Relaxed structures from a DFT study of interstitial H near the interface of pseudomorphic Al0.5Ga0.5N on GaN(0001)

They can include metastable forms and reference structures, such as a clean host or a free molecule. Learned potentials proposed many of the starting structures, and made any amorphous part.

A periodic cell (Al40Ga120HN160, charge +1), relaxed in r2SCAN:
321
Lattice="12.7344 0 0 0 11.0283 0 0 0 25.6158" pbc="T T T"
N 3.176 1.837 0.678
N 6.369 1.843 0.723
N 9.555 1.837 0.679
N 1.584 4.595 0.678
N 4.774 4.596 0.724
N 7.961 4.594 0.679
N 11.149 4.598 0.724
N 3.186 7.355 0.723
N 6.365 7.352 0.679
N 9.552 7.356 0.723
N 12.733 7.358 0.679
N 1.594 10.117 0.724
N 4.773 10.112 0.679
N 7.961 10.114 0.725
N 11.141 10.117 0.679
N 0.001 1.842 0.976
Ga 4.776 0.918 1.342
Ga 3.178 3.676 1.347
Ga 9.545 3.676 1.348
Ga 1.589 6.44 1.342
Ga 7.952 6.431 1.341
Ga 6.362 9.188 1.341
Ga 12.729 9.191 1.348
Ga 1.652 0.894 1.416
Ga 7.958 0.924 1.354
Ga 11.082 0.887 1.404
Ga 0.006 3.746 1.416
Ga 6.372 3.683 1.353
Ga 4.782 6.437 1.353
Ga 11.145 6.447 1.355
Ga 3.195 9.191 1.355
Ga 9.551 9.191 1.354
N 1.603 0.917 3.344
N 4.773 0.922 3.297
N 7.961 0.924 3.305
N 11.131 0.915 3.336
N 0.002 3.692 3.345
N 3.179 3.677 3.301
N 6.369 3.68 3.304
N 9.551 3.677 3.301
N 1.59 6.435 3.298
N 4.777 6.436 3.304
N 7.957 6.434 3.296
N 11.143 6.437 3.305
N 3.185 9.194 3.305
N 6.365 9.192 3.296
N 9.553 9.194 3.305
N 12.732 9.194 3.302
Ga 6.366 1.841 3.94
Ga 4.776 4.598 3.939
Ga 7.958 4.599 3.943
Ga 0.001 7.354 3.945
Ga 3.185 7.354 3.94
Ga 6.368 7.356 3.941
Ga 9.547 7.354 3.94
Ga 4.777 10.113 3.943
Ga 7.957 10.112 3.939
Ga -0.001 1.84 3.959
Ga 3.194 1.845 3.962
Ga 9.542 1.845 3.961
Ga 1.601 4.605 3.962
Ga 11.134 4.604 3.959
Ga 1.593 10.101 3.959
Ga 11.141 10.102 3.962
N -0.001 1.841 5.907
N 3.186 1.843 5.908
N 6.367 1.84 5.894
N 9.548 1.843 5.908
N 1.595 4.6 5.908
N 4.775 4.597 5.894
N 7.959 4.598 5.896
N 11.139 4.599 5.906
N 0 7.354 5.898
N 3.183 7.355 5.894
N 6.367 7.355 5.894
N 9.55 7.355 5.894
N 1.591 10.108 5.907
N 4.775 10.113 5.895
N 7.959 10.112 5.894
N 11.143 10.108 5.908
Ga 1.593 0.92 6.54
Ga 4.778 0.921 6.537
Ga 7.956 0.92 6.537
Ga 11.141 0.921 6.54
Ga -0.001 3.681 6.54
Ga 3.187 3.681 6.541
Ga 6.366 3.678 6.532
Ga 9.547 3.681 6.541
Ga 1.593 6.439 6.538
Ga 4.775 6.435 6.531
Ga 7.958 6.436 6.532
Ga 11.141 6.438 6.538
Ga 0 9.19 6.542
Ga 3.186 9.191 6.537
Ga 6.367 9.193 6.531
Ga 9.547 9.191 6.537
N 1.591 0.921 8.494
N 4.776 0.921 8.489
N 7.957 0.921 8.491
N 11.142 0.921 8.492
N -0.001 3.679 8.494
N 3.184 3.679 8.492
N 6.366 3.678 8.488
N 9.55 3.679 8.492
N 1.591 6.437 8.49
N 4.774 6.435 8.487
N 7.959 6.436 8.485
N 11.142 6.437 8.492
N -0.001 9.192 8.493
N 3.184 9.192 8.491
N 6.367 9.193 8.485
N 9.549 9.192 8.491
Ga 3.185 1.841 9.124
Ga 6.365 1.84 9.125
Ga 9.55 1.841 9.124
Ga 12.733 1.84 9.127
Ga 1.593 4.599 9.124
Ga 4.775 4.598 9.124
Ga 7.958 4.599 9.122
Ga 11.141 4.597 9.127
Ga 0 7.355 9.126
Ga 3.183 7.354 9.125
Ga 6.368 7.355 9.118
Ga 9.548 7.354 9.125
Ga 1.591 10.111 9.126
Ga 4.777 10.112 9.122
Ga 7.956 10.111 9.124
Ga 11.142 10.112 9.124
N 3.185 1.842 11.078
N 6.364 1.839 11.082
N 9.552 1.841 11.078
N 12.731 1.839 11.084
N 1.593 4.598 11.078
N 4.772 4.596 11.082
N 7.96 4.599 11.076
N 11.14 4.596 11.084
N 0.001 7.356 11.08
N 3.181 7.353 11.082
N 6.369 7.356 11.073
N 9.548 7.353 11.082
N 1.589 10.111 11.084
N 4.777 10.113 11.076
N 7.956 10.11 11.082
N 11.144 10.113 11.078
Ga 1.592 0.923 11.709
Ga 4.773 0.92 11.717
Ga 7.96 0.922 11.707
Ga 11.14 0.92 11.719
Ga 0.001 3.679 11.709
Ga 3.181 3.677 11.719
Ga 6.368 3.68 11.705
Ga 9.548 3.677 11.718
Ga 1.59 6.434 11.718
Ga 4.777 6.437 11.705
Ga 7.955 6.435 11.715
Ga 11.143 6.436 11.707
Ga 3.184 9.194 11.707
Ga 6.364 9.191 11.715
Ga 9.551 9.194 11.707
Ga 12.732 9.192 11.719
N 1.622 0.941 13.664
N 4.743 0.904 13.684
N 7.991 0.94 13.661
N 11.112 0.904 13.688
N 0.031 3.696 13.665
N 3.152 3.66 13.687
N 6.398 3.697 13.658
N 9.52 3.661 13.687
N 1.561 6.417 13.685
N 7.927 6.418 13.682
N 4.807 6.454 13.658
N 11.173 6.453 13.661
N 3.214 9.212 13.661
N 6.335 9.174 13.681
N 9.582 9.212 13.661
N 12.703 9.176 13.687
Ga 0.001 1.841 14.277
Al 3.183 1.84 14.263
Ga 6.368 1.842 14.27
Al 9.551 1.84 14.262
Al 1.591 4.597 14.264
Ga 4.777 4.599 14.27
Al 7.958 4.599 14.259
Ga 11.144 4.598 14.274
Al 0 7.354 14.258
Ga 3.185 7.355 14.27
Al 6.367 7.355 14.26
Ga 9.55 7.355 14.27
Ga 1.593 10.114 14.274
Al 4.776 10.112 14.259
Ga 7.958 10.112 14.27
Al 11.142 10.113 14.262
N 3.149 1.82 16.163
N 9.519 1.82 16.163
N 0.029 1.858 16.245
N 6.396 1.859 16.23
N 1.556 4.578 16.164
N 4.806 4.616 16.231
N 7.924 4.58 16.155
N 11.174 4.614 16.239
N 6.334 7.336 16.157
N 12.701 7.336 16.154
N 3.214 7.372 16.23
N 9.579 7.372 16.23
N 1.622 10.131 16.239
N 4.744 10.092 16.155
N 7.986 10.128 16.23
N 11.108 10.095 16.163
Al 1.596 0.924 16.798
Ga 4.771 0.914 16.791
Al 7.959 0.922 16.788
Ga 11.134 0.918 16.799
Al 0.004 3.681 16.799
Ga 3.18 3.676 16.79
Al 6.371 3.681 16.791
Ga 9.538 3.677 16.79
Ga 1.585 6.435 16.791
Al 4.781 6.439 16.791
Ga 7.949 6.432 16.795
Al 11.145 6.442 16.788
Al 3.192 9.194 16.788
Ga 6.359 9.187 16.796
Al 9.55 9.194 16.788
Ga 12.727 9.185 16.789
N 1.623 0.944 18.71
N 7.989 0.939 18.683
N 0.034 3.696 18.71
N 6.402 3.698 18.688
N 4.812 6.456 18.688
N 11.175 6.462 18.684
N 3.224 9.211 18.684
N 9.579 9.211 18.683
N 4.747 0.9 18.753
N 11.112 0.904 18.781
N 3.157 3.663 18.751
N 9.512 3.663 18.752
N 1.561 6.422 18.753
N 7.925 6.417 18.758
N 6.335 9.174 18.759
N 12.702 9.169 18.752
Ga 0.006 1.845 19.323
Al 3.195 1.845 19.307
Ga 6.373 1.846 19.321
Al 9.53 1.845 19.305
Al 1.603 4.605 19.307
Ga 4.787 4.605 19.323
Al 7.949 4.598 19.323
Ga 11.133 4.613 19.305
Al 12.73 7.349 19.32
Ga 3.196 7.358 19.322
Al 6.363 7.353 19.325
Ga 9.552 7.359 19.322
Ga 1.603 10.097 19.305
Al 4.774 10.109 19.323
Ga 7.963 10.116 19.323
Al 11.135 10.092 19.305
N 3.174 1.829 21.198
N 9.488 1.831 21.199
N 1.577 4.596 21.198
N 7.921 4.578 21.218
N 6.332 7.335 21.22
N 12.699 7.332 21.218
N 4.742 10.093 21.219
N 11.101 10.062 21.2
N 6.397 1.861 21.287
N 4.809 4.617 21.289
N 11.155 4.634 21.268
N 3.222 7.372 21.288
N 9.575 7.372 21.288
N 1.631 10.105 21.268
N 7.99 10.132 21.29
N 0.031 1.859 21.381
Al 1.674 0.88 21.783
Ga 11.044 0.865 21.772
Al 0.005 3.771 21.783
Ga 4.781 0.915 21.858
Al 7.947 0.923 21.859
Ga 3.184 3.679 21.853
Al 6.371 3.682 21.86
Ga 9.534 3.682 21.854
Ga 1.592 6.445 21.857
Al 4.784 6.437 21.86
Ga 7.946 6.43 21.859
Al 11.139 6.451 21.857
Al 3.2 9.185 21.858
Ga 6.359 9.186 21.859
Al 9.542 9.183 21.859
Ga 12.729 9.18 21.853
N 1.661 0.922 23.7
Ga -0.001 1.841 23.671
N 0.035 3.739 23.7
N 4.74 0.903 23.818
N 7.998 0.944 23.755
N 11.087 0.89 23.768
N 3.145 3.657 23.814
N 6.404 3.7 23.756
N 9.521 3.658 23.815
N 1.558 6.416 23.818
N 7.925 6.416 23.819
N 4.811 6.456 23.756
N 11.179 6.457 23.754
N 3.218 9.215 23.755
N 6.333 9.174 23.819
N 9.589 9.216 23.755
N 12.701 9.177 23.814
Al 3.187 1.844 24.397
Ga 6.373 1.846 24.39
Al 9.543 1.845 24.398
Al 1.596 4.599 24.396
Ga 4.782 4.602 24.39
Al 7.954 4.598 24.398
Ga 11.138 4.606 24.392
Ga 3.192 7.357 24.39
Al 6.365 7.353 24.398
Ga 9.553 7.358 24.39
Al 12.732 7.353 24.397
Ga 1.597 10.104 24.392
Al 4.774 10.11 24.398
Ga 7.963 10.115 24.39
Al 11.142 10.103 24.398
H 0.007 1.846 25.584

A periodic cell (Al40Ga120HN160, charge +1), relaxed in r2SCAN:
321
Lattice="12.7344 0 0 0 11.0283 0 0 0 25.6158" pbc="T T T"
N 0.005 1.837 0.72
N 6.362 1.837 0.72
N 9.547 1.839 0.677
N 1.596 4.592 0.675
N 4.77 4.596 0.72
N 7.952 4.592 0.678
N 11.147 4.594 0.723
N 3.184 7.359 0.723
N 6.364 7.352 0.677
N 9.551 7.352 0.724
N 12.73 7.351 0.678
N 1.591 10.116 0.72
N 4.772 10.117 0.674
N 7.959 10.112 0.724
N 11.139 10.109 0.678
N 3.181 1.84 0.942
Ga 11.13 0.916 1.34
Ga 9.544 3.675 1.341
Ga 1.582 6.437 1.34
Ga 7.953 6.429 1.34
Ga 6.364 9.184 1.34
Ga 12.723 9.183 1.34
Ga 1.542 0.892 1.412
Ga 4.822 0.886 1.401
Ga 7.968 0.923 1.352
Ga 0.005 3.679 1.356
Ga 3.176 3.737 1.403
Ga 6.37 3.68 1.356
Ga 4.782 6.444 1.353
Ga 11.145 6.435 1.353
Ga 3.187 9.197 1.356
Ga 9.554 9.192 1.352
N 1.582 0.915 3.342
N 4.782 0.913 3.335
N 7.958 0.922 3.303
N 11.139 0.92 3.295
N 0.003 3.677 3.306
N 3.18 3.688 3.336
N 6.365 3.677 3.306
N 9.547 3.676 3.295
N 1.588 6.433 3.296
N 4.776 6.435 3.303
N 7.955 6.432 3.295
N 11.143 6.434 3.303
N 3.184 9.194 3.306
N 6.362 9.19 3.296
N 9.551 9.193 3.303
N 12.732 9.19 3.296
Ga 9.55 1.84 3.941
Ga 7.959 4.597 3.941
Ga 11.139 4.596 3.938
Ga 3.181 7.351 3.939
Ga 6.368 7.353 3.941
Ga 9.548 7.352 3.937
Ga 12.732 7.353 3.941
Ga 7.957 10.11 3.938
Ga 11.141 10.111 3.941
Ga 3.183 1.839 3.959
Ga 6.374 1.841 3.957
Ga 12.722 1.842 3.956
Ga 1.583 4.603 3.96
Ga 4.78 4.602 3.957
Ga 1.587 10.099 3.957
Ga 4.777 10.101 3.96
N 3.182 1.839 5.907
N 6.368 1.84 5.905
N 9.549 1.838 5.894
N 12.73 1.84 5.905
N 1.587 4.598 5.907
N 4.776 4.597 5.905
N 7.958 4.596 5.894
N 11.14 4.595 5.892
N 3.181 7.352 5.894
N 6.366 7.353 5.895
N 9.549 7.353 5.891
N 12.733 7.353 5.895
N 1.59 10.106 5.905
N 4.774 10.106 5.907
N 7.956 10.11 5.892
N 11.141 10.111 5.894
Ga 1.588 0.918 6.538
Ga 4.775 0.919 6.539
Ga 7.959 0.918 6.536
Ga 11.139 0.919 6.536
Ga 3.182 3.679 6.539
Ga 6.368 3.678 6.54
Ga 9.549 3.677 6.531
Ga 12.729 3.678 6.54
Ga 1.589 6.437 6.537
Ga 4.774 6.436 6.537
Ga 7.958 6.434 6.53
Ga 11.14 6.433 6.53
Ga 3.181 9.187 6.541
Ga 6.368 9.19 6.536
Ga 9.548 9.191 6.53
Ga 12.73 9.19 6.536
N 1.589 0.919 8.493
N 4.774 0.919 8.491
N 7.957 0.919 8.491
N 11.14 0.919 8.488
N 3.182 3.677 8.491
N 6.365 3.677 8.493
N 9.549 3.676 8.486
N 12.731 3.677 8.493
N 1.59 6.435 8.49
N 4.772 6.435 8.492
N 7.957 6.433 8.485
N 11.14 6.433 8.487
N 3.181 9.19 8.494
N 6.366 9.191 8.489
N 9.548 9.191 8.486
N 12.732 9.19 8.489
Ga 3.183 1.839 9.124
Ga 6.364 1.838 9.126
Ga 9.55 1.839 9.122
Ga 12.731 1.838 9.126
Ga 1.591 4.596 9.124
Ga 4.772 4.595 9.126
Ga 7.959 4.596 9.121
Ga 11.139 4.595 9.124
Ga 3.18 7.352 9.128
Ga 6.367 7.353 9.122
Ga 9.547 7.352 9.12
Ga 12.732 7.353 9.122
Ga 1.588 10.109 9.126
Ga 4.775 10.11 9.124
Ga 7.957 10.109 9.124
Ga 11.141 10.11 9.121
N 3.183 1.84 11.079
N 6.362 1.837 11.084
N 9.551 1.839 11.076
N 12.73 1.837 11.084
N 1.592 4.596 11.079
N 4.77 4.593 11.084
N 7.958 4.596 11.076
N 11.139 4.594 11.082
N 0 7.354 11.076
N 3.179 7.351 11.086
N 6.367 7.354 11.076
N 9.546 7.351 11.078
N 1.587 10.109 11.084
N 4.775 10.111 11.079
N 7.954 10.108 11.081
N 11.143 10.111 11.076
Ga 1.591 0.92 11.709
Ga 4.771 0.918 11.72
Ga 7.958 0.92 11.706
Ga 11.139 0.918 11.717
Ga -0.001 3.677 11.709
Ga 3.179 3.675 11.72
Ga 6.366 3.677 11.708
Ga 9.547 3.675 11.715
Ga 1.587 6.431 11.718
Ga 4.775 6.433 11.707
Ga 7.955 6.433 11.714
Ga 11.141 6.435 11.704
Ga 3.183 9.193 11.71
Ga 6.362 9.19 11.717
Ga 9.55 9.191 11.703
Ga 12.731 9.19 11.717
N 1.623 0.939 13.665
N 4.741 0.903 13.689
N 7.987 0.938 13.661
N 11.111 0.902 13.685
N 0.031 3.694 13.665
N 3.151 3.657 13.689
N 6.395 3.694 13.665
N 9.518 3.659 13.681
N 1.559 6.413 13.686
N 4.805 6.45 13.662
N 7.926 6.416 13.681
N 11.172 6.452 13.658
N 3.213 9.211 13.666
N 6.333 9.174 13.685
N 9.58 9.209 13.657
N 12.703 9.174 13.685
Ga 0.001 1.838 14.277
Al 3.182 1.838 14.269
Ga 6.365 1.838 14.275
Al 9.549 1.84 14.257
Al 1.592 4.594 14.265
Ga 4.773 4.595 14.276
Al 7.958 4.596 14.258
Ga 11.141 4.597 14.269
Ga 3.183 7.353 14.269
Al 6.367 7.352 14.258
Ga 9.55 7.353 14.269
Al 12.732 7.352 14.258
Ga 1.59 10.113 14.277
Al 4.774 10.112 14.265
Ga 7.959 10.11 14.268
Al 11.14 10.109 14.258
N 3.149 1.82 16.172
N 9.516 1.821 16.154
N 0.032 1.853 16.244
N 6.392 1.853 16.242
N 1.562 4.574 16.167
N 4.799 4.611 16.243
N 7.926 4.577 16.154
N 11.169 4.613 16.229
N 6.334 7.333 16.154
N 12.698 7.333 16.154
N 3.212 7.371 16.229
N 9.579 7.37 16.23
N 1.619 10.132 16.244
N 4.742 10.096 16.167
N 7.989 10.126 16.229
N 11.106 10.089 16.154
Al 1.598 0.925 16.812
Ga 4.762 0.918 16.811
Al 7.965 0.919 16.786
Ga 11.129 0.912 16.789
Ga 3.174 3.667 16.812
Al 6.374 3.681 16.786
Ga 9.542 3.672 16.793
Al 12.733 3.681 16.787
Ga 1.582 6.434 16.79
Al 4.778 6.441 16.786
Ga 7.952 6.429 16.793
Al 11.143 6.436 16.789
Al 3.186 9.191 16.786
Ga 6.364 9.185 16.79
Al 9.553 9.191 16.79
Ga 12.719 9.185 16.79
N 1.635 0.946 18.73
N 7.998 0.936 18.681
N 0.026 3.701 18.681
N 6.409 3.701 18.681
N 4.811 6.461 18.682
N 11.173 6.454 18.686
N 3.217 9.204 18.681
N 9.583 9.21 18.687
N 4.736 0.906 18.799
N 11.104 0.897 18.751
N 3.151 3.651 18.799
N 9.518 3.657 18.756
N 1.556 6.421 18.751
N 7.928 6.415 18.756
N 6.34 9.171 18.751
N 12.693 9.17 18.751
Al 9.546 1.837 19.319
Ga 6.395 1.851 19.3
Ga 12.718 1.851 19.303
Al 1.569 4.605 19.303
Ga 4.8 4.613 19.3
Al 7.961 4.597 19.321
Ga 11.142 4.604 19.323
Al 12.722 7.35 19.318
Ga 3.189 7.353 19.32
Al 6.368 7.351 19.318
Ga 9.556 7.358 19.324
Ga 1.592 10.091 19.302
Al 4.773 10.088 19.303
Ga 7.968 10.113 19.322
Al 11.133 10.106 19.321
Al 3.179 1.837 19.378
N 9.515 1.822 21.214
N 1.526 4.599 21.195
N 7.927 4.577 21.216
N 6.341 7.331 21.214
N 12.687 7.331 21.214
N 4.746 10.051 21.195
N 11.102 10.09 21.217
N 6.431 1.868 21.264
N 12.731 1.865 21.263
N 4.832 4.638 21.264
N 11.167 4.615 21.287
N 3.213 7.365 21.286
N 9.58 7.372 21.289
N 1.611 10.093 21.263
N 7.99 10.13 21.288
N 3.147 1.818 21.385
Ga 4.891 0.841 21.772
Al 1.484 0.858 21.781
Ga 3.173 3.818 21.772
Al 7.983 0.921 21.859
Ga 11.113 0.912 21.859
Al 6.384 3.687 21.854
Ga 9.541 3.673 21.859
Al 12.723 3.682 21.854
Ga 1.567 6.45 21.859
Ga 7.955 6.427 21.859
Al 11.139 6.434 21.86
Al 4.791 6.455 21.858
Al 3.182 9.182 21.853
Ga 6.376 9.168 21.86
Al 9.553 9.191 21.86
Ga 12.705 9.171 21.859
Al 3.183 1.839 23.527
N 1.585 0.916 23.683
N 0.038 3.694 23.749
N 6.398 3.696 23.749
N 3.216 9.216 23.748
N 4.763 0.887 23.751
N 7.991 0.942 23.754
N 11.107 0.901 23.818
N 3.149 3.683 23.751
N 9.514 3.656 23.818
N 1.556 6.411 23.817
N 7.922 6.413 23.818
N 4.81 6.453 23.753
N 11.177 6.453 23.755
N 6.328 9.172 23.817
N 9.584 9.212 23.755
N 12.699 9.17 23.817
Ga 0.002 1.844 24.387
Ga 6.37 1.846 24.388
Al 9.546 1.838 24.398
Al 1.586 4.589 24.393
Ga 4.783 4.597 24.388
Al 7.956 4.595 24.397
Ga 11.145 4.599 24.389
Al 12.727 7.349 24.398
Ga 3.187 7.355 24.389
Al 6.364 7.351 24.398
Ga 9.554 7.355 24.39
Ga 1.596 10.11 24.387
Al 4.766 10.109 24.393
Ga 7.963 10.113 24.39
Al 11.136 10.107 24.398
H 3.177 1.843 25.549

A periodic cell (Al40Ga120HN160, charge +1), relaxed in r2SCAN:
321
Lattice="12.7344 0 0 0 11.0283 0 0 0 25.6158" pbc="T T T"
N 0 1.82 0.713
N 3.18 1.841 0.68
N 6.368 1.842 0.724
N 9.549 1.838 0.681
N 1.592 4.601 0.668
N 4.778 4.598 0.723
N 7.957 4.594 0.677
N 11.143 4.599 0.717
N 3.189 7.356 0.724
N 6.366 7.353 0.678
N 9.55 7.353 0.724
N 12.732 7.353 0.677
N 1.596 10.108 0.723
N 4.774 10.112 0.679
N 7.959 10.113 0.725
N 11.136 10.105 0.676
Ga 4.775 0.917 1.343
Ga 3.183 3.678 1.343
Ga 9.54 3.675 1.345
Ga 1.588 6.442 1.346
Ga 7.95 6.43 1.343
Ga 6.361 9.187 1.342
Ga 12.727 9.186 1.346
Ga 1.625 0.913 1.377
Ga 7.957 0.922 1.356
Ga 11.107 0.904 1.367
Ga 0.006 3.694 1.353
Ga 6.373 3.68 1.355
Ga 4.785 6.438 1.355
Ga 11.146 6.445 1.359
Ga 3.198 9.192 1.361
Ga 9.545 9.189 1.36
N 1.594 0.919 3.31
N 4.772 0.919 3.296
N 7.96 0.921 3.304
N 11.139 0.917 3.303
N 0.002 3.672 3.29
N 3.181 3.676 3.295
N 6.369 3.678 3.304
N 9.549 3.675 3.296
N 1.589 6.433 3.296
N 4.777 6.435 3.304
N 7.956 6.432 3.297
N 11.145 6.434 3.304
N 3.185 9.192 3.307
N 6.364 9.19 3.296
N 9.552 9.191 3.306
N 12.732 9.19 3.297
Ga 3.189 1.841 3.947
Ga 6.366 1.839 3.94
Ga 9.546 1.841 3.948
Ga 12.733 1.836 3.944
Ga 1.594 4.596 3.941
Ga 4.775 4.596 3.939
Ga 7.958 4.597 3.943
Ga 11.14 4.594 3.938
Ga 0.001 7.353 3.945
Ga 3.184 7.351 3.941
Ga 6.368 7.354 3.943
Ga 9.548 7.351 3.941
Ga 1.591 10.104 3.945
Ga 4.777 10.111 3.944
Ga 7.956 10.109 3.941
Ga 11.142 10.105 3.949
N -0.001 1.839 5.892
N 3.183 1.839 5.895
N 6.366 1.838 5.892
N 9.55 1.839 5.896
N 1.59 4.595 5.891
N 4.774 4.595 5.892
N 7.959 4.595 5.894
N 11.143 4.594 5.889
N 0 7.353 5.894
N 3.182 7.352 5.893
N 6.367 7.353 5.894
N 9.55 7.352 5.893
N 1.591 10.109 5.894
N 4.775 10.11 5.895
N 7.958 10.109 5.893
N 11.143 10.109 5.896
Ga 1.591 0.919 6.534
Ga 4.776 0.919 6.533
Ga 7.957 0.919 6.533
Ga 11.142 0.919 6.534
Ga -0.001 3.676 6.534
Ga 3.183 3.677 6.532
Ga 6.366 3.676 6.532
Ga 9.55 3.677 6.533
Ga 1.591 6.433 6.532
Ga 4.775 6.433 6.532
Ga 7.958 6.434 6.532
Ga 11.142 6.433 6.532
Ga 0 9.19 6.535
Ga 3.183 9.19 6.533
Ga 6.367 9.191 6.533
Ga 9.549 9.19 6.534
N 1.59 0.919 8.487
N 4.774 0.92 8.485
N 7.958 0.919 8.487
N 11.142 0.919 8.485
N 3.182 3.677 8.484
N 6.366 3.676 8.486
N 9.55 3.677 8.484
N 12.733 3.676 8.487
N 1.591 6.433 8.484
N 4.774 6.433 8.486
N 7.958 6.434 8.485
N 11.141 6.433 8.486
N -0.001 9.19 8.486
N 3.182 9.19 8.487
N 6.366 9.191 8.485
N 9.55 9.19 8.487
Ga 3.184 1.839 9.121
Ga 6.365 1.838 9.123
Ga 9.551 1.839 9.121
Ga 12.732 1.838 9.124
Ga 1.592 4.596 9.121
Ga 4.773 4.595 9.123
Ga 7.959 4.596 9.12
Ga 11.141 4.595 9.124
Ga 0 7.352 9.121
Ga 3.181 7.352 9.123
Ga 6.367 7.353 9.12
Ga 9.549 7.351 9.123
Ga 1.59 10.109 9.124
Ga 4.776 10.11 9.121
Ga 7.957 10.109 9.124
Ga 11.143 10.11 9.122
N 3.184 1.84 11.075
N 6.364 1.837 11.08
N 9.552 1.84 11.075
N 12.731 1.837 11.081
N 1.593 4.596 11.075
N 4.772 4.594 11.08
N 7.96 4.596 11.074
N 11.139 4.594 11.081
N 0.001 7.354 11.075
N 3.18 7.351 11.08
N 6.368 7.354 11.074
N 9.548 7.351 11.08
N 1.588 10.109 11.081
N 4.776 10.111 11.075
N 7.956 10.108 11.08
N 11.144 10.111 11.075
Ga 1.592 0.92 11.708
Ga 4.772 0.918 11.718
Ga 7.959 0.92 11.707
Ga 11.14 0.918 11.719
Ga 0 3.677 11.709
Ga 3.18 3.675 11.718
Ga 6.367 3.677 11.707
Ga 9.548 3.675 11.718
Ga 1.589 6.432 11.718
Ga 4.776 6.434 11.707
Ga 7.956 6.432 11.717
Ga 11.143 6.434 11.708
Ga 3.184 9.191 11.707
Ga 6.364 9.19 11.717
Ga 9.551 9.191 11.707
Ga 12.731 9.189 11.718
N 1.622 0.939 13.663
N 4.743 0.902 13.685
N 7.99 0.939 13.661
N 11.111 0.902 13.686
N 0.031 3.695 13.663
N 3.151 3.659 13.686
N 6.398 3.695 13.661
N 9.519 3.659 13.685
N 1.56 6.415 13.685
N 7.927 6.416 13.684
N 4.806 6.452 13.66
N 11.174 6.452 13.662
N 3.214 9.21 13.661
N 6.335 9.173 13.684
N 9.582 9.209 13.661
N 12.703 9.173 13.686
Ga 0.001 1.84 14.277
Al 3.183 1.839 14.265
Ga 6.367 1.84 14.274
Al 9.551 1.839 14.264
Al 1.591 4.596 14.265
Ga 4.776 4.596 14.274
Al 7.959 4.596 14.263
Ga 11.143 4.596 14.276
Al 0 7.353 14.264
Ga 3.184 7.354 14.274
Al 6.367 7.353 14.261
Ga 9.551 7.354 14.274
Ga 1.592 10.111 14.275
Al 4.775 10.111 14.262
Ga 7.959 10.111 14.274
Al 11.142 10.111 14.264
N 3.149 1.82 16.163
N 9.518 1.82 16.163
N 0.029 1.857 16.241
N 6.396 1.856 16.235
N 1.558 4.577 16.164
N 4.804 4.613 16.236
N 7.926 4.576 16.16
N 11.172 4.613 16.239
N 6.334 7.334 16.158
N 12.701 7.334 16.162
N 3.212 7.37 16.236
N 9.58 7.37 16.236
N 1.621 10.129 16.238
N 4.742 10.092 16.16
N 7.988 10.128 16.235
N 11.109 10.092 16.162
Al 1.596 0.923 16.799
Ga 4.767 0.916 16.799
Al 7.962 0.923 16.795
Ga 11.134 0.916 16.802
Al 0.004 3.68 16.8
Ga 3.176 3.673 16.801
Al 6.371 3.679 16.795
Ga 9.542 3.673 16.801
Ga 1.584 6.43 16.799
Al 4.78 6.437 16.794
Ga 7.95 6.429 16.797
Al 11.146 6.437 16.796
Al 3.188 9.194 16.794
Ga 6.359 9.187 16.797
Al 9.553 9.194 16.794
Ga 12.726 9.187 16.797
N 1.625 0.941 18.701
N 7.993 0.942 18.693
N 0.035 3.697 18.703
N 6.402 3.697 18.692
N 4.812 6.454 18.69
N 11.177 6.454 18.695
N 3.22 9.213 18.691
N 9.583 9.212 18.691
N 4.742 0.903 18.763
N 11.111 0.902 18.771
N 3.151 3.66 18.767
N 9.519 3.659 18.767
N 1.56 6.416 18.765
N 7.925 6.415 18.76
N 6.335 9.173 18.76
N 12.702 9.172 18.762
Ga 0.006 1.843 19.327
Al 3.181 1.838 19.328
Ga 6.374 1.844 19.326
Al 9.543 1.838 19.326
Al 1.59 4.597 19.329
Ga 4.785 4.602 19.325
Al 7.953 4.595 19.325
Ga 11.147 4.603 19.328
Ga 3.195 7.358 19.32
Al 6.363 7.352 19.324
Ga 9.553 7.357 19.32
Al 12.73 7.351 19.323
Ga 1.6 10.11 19.321
Al 4.773 10.11 19.323
Ga 7.963 10.116 19.323
Al 11.136 10.103 19.321
N 3.147 1.82 21.228
N 9.514 1.819 21.226
N 1.554 4.58 21.232
N 7.924 4.575 21.222
N 6.332 7.334 21.22
N 12.699 7.335 21.221
N 4.743 10.094 21.219
N 11.103 10.082 21.219
N 0.029 1.855 21.316
N 6.398 1.858 21.292
N 4.807 4.615 21.291
N 11.177 4.616 21.304
N 3.221 7.373 21.285
N 9.576 7.37 21.285
N 1.624 10.123 21.29
N 7.987 10.132 21.289
Al 1.603 0.913 21.839
Ga 11.123 0.903 21.83
Al 0.005 3.679 21.833
Ga 1.59 6.446 21.845
Al 11.141 6.449 21.85
Al 3.197 9.193 21.846
Al 9.542 9.189 21.848
Ga 4.77 0.916 21.857
Al 7.958 0.922 21.859
Ga 3.18 3.676 21.853
Al 6.371 3.679 21.856
Ga 9.538 3.674 21.853
Al 4.784 6.437 21.855
Ga 7.947 6.429 21.854
Ga 6.358 9.187 21.855
Ga 12.725 9.186 21.85
N 1.654 0.899 23.748
N 11.162 6.501 23.748
N 3.247 9.21 23.745
N 9.554 9.2 23.746
N 11.067 0.843 23.806
N 4.738 0.908 23.82
N 7.993 0.945 23.757
N 3.149 3.667 23.819
N 6.403 3.695 23.754
N 9.517 3.66 23.819
N 0.04 3.901 23.75
N 7.919 6.409 23.817
N 1.58 6.474 23.81
N 4.819 6.453 23.753
N 6.332 9.174 23.818
N 12.697 9.181 23.82
Al 3.191 1.849 24.404
Ga 6.37 1.845 24.389
Al 9.533 1.842 24.405
Ga 4.796 4.602 24.389
Al 7.944 4.594 24.397
Al 1.673 4.7 24.398
Ga 11.065 4.691 24.396
Ga 3.221 7.371 24.391
Al 6.366 7.354 24.396
Ga 9.527 7.364 24.39
Al 12.732 7.363 24.397
Ga 1.637 10.041 24.392
Al 11.093 10.04 24.397
Al 4.784 10.118 24.398
Ga 7.95 10.119 24.39
Ga 12.731 1.373 24.478
H 0.075 3.239 24.523
